Calculated properties

Formula	Symmetry	Case	Method	Result
(10-11)-oriented Ta6Zn7 surface	R-3m, No. 166	d_slab = 4.3 Å	MACE-MPA-0 (machine-learned potential)	surface energy σ 2.0 J/m²
(010)-oriented CaMnF6 surface	C2/m, No. 12	d_slab = 8.6 Å	DFT (PBEsol)	E_vac − E_VBM 7.0 eV
Al4Hf2NbC6	R-3m, No. 166	zirconium replacing hafnium (Zr_Hf), 1 out of 8	DFT (r2SCAN)	density of electronic states g(E) within roughly 0.4 eV on either side of the Fermi level 0.175 states/eV per atom
YZnPS	R-3m, No. 166	-	r2SCAN+D3(BJ)	cell volume per atom 22 Å³ per atom